Computed values

Calculations on RbThF₅ [C2/c, monoclinic] with r²SCAN yield a nuclear quadrupole coupling constant of ²²⁹Th of 1695.7 MHz.